Computed values

G0W0+BSE predicts that MgZnO2 [I41/amd] (-1.5% biaxial strain in the (001) plane) has a refractive index n at 589 nm with electron-hole interaction of 1.934.
HSE06+BSE predicts that 2H-SiC [P6_3mc] (+1.6% (11-20) biaxial strain) has a refractive index n at 589 nm with electron-hole interaction of 2.732. Experimentally, unstrained SiC (2H, P63mc) has a refractive index of 2.6686 (at 500 nm).
HSE06+BSE gives monoclinic Cd2Zr3O8 (cadmium zirconium oxide) [C2/m] a refractive index n at 589 nm with electron-hole interaction of 2.178.
HSE06+BSE predicts that cotunnite (PbCl2) [Pnma] (at 8 GPa) has a refractive index n at 589 nm with electron-hole interaction of 2.664. In experiments on PbCl2 (Pnma) at ambient pressure, the refractive index is 2.199 (298 K).
HSE06+BSE predicts that monoclinic ScInGa2N4 (scandium indium gallium nitride) [C2/m] has a refractive index n at 589 nm with electron-hole interaction of 3.012.
G0W0+BSE gives zinc-blende BP [F-43m] a refractive index n at 589 nm with electron-hole interaction of 3.135. As measured, it has a refractive index of 3.32 (at 488 nm, 298 K, Brewster angle).
HSE06+BSE gives SbAlO2S [P4mm] a refractive index n at 589 nm with electron-hole interaction of 3.085.
HSE06+BSE gives tetragonal CaBaF2Br2 [P4mm] a refractive index n at 589 nm with electron-hole interaction of 1.975.